First-principles data

formula & space group & system & method & remark & result \\
\hline
IGZO (InGaZnO$_{4}$) & P2/m & Si$_{Ga}$-Va$_{In}$ associate, Ga and Zn ordered in rows, charge -1, spin 1/2, on the In site with 6 O at a mean 2.19 Å, about C1 symmetry, nucleus: In with 6 O at 2.13 to 2.23 Å, 5.1 Å from the atom with the most spin & PBEsol on HSE06 geometries & the sign means little, as η is near 1 & indium-115 quadrupole coupling constant eQV_zz/h -149 MHz \\
amorphous SiO$_{2}$ with 4.1 OH/nm² & - & reaction [C4H9O3P]H* + HfI4 → [C4H9O3P]HfI3* + HI at a full inhibitor layer of butylphosphonic acid (bound by BuPO3H2 + OH* → PC4H10O3* + H2O; 3.4 per nm²), less one molecule per cell,, lateral cell area 1.45 nm², under 10 Pa of gas & transition-state theory on ωB97M-V//r2SCAN+rVV10 & not checked against measurements; from a constrained structure, not a true saddle; one patch of a glass that a learned potential made; the products lie above the transition state; the slab has a lower form; with estimated vibrations & Arrhenius activation energy referenced to the adsorbed state at 250 °C 0.60 eV; log10(k/s⁻¹) from the adsorbed state at 250 °C 7.3; decadic logarithm of the reaction probability per incident molecule at 250 °C 0.0 \\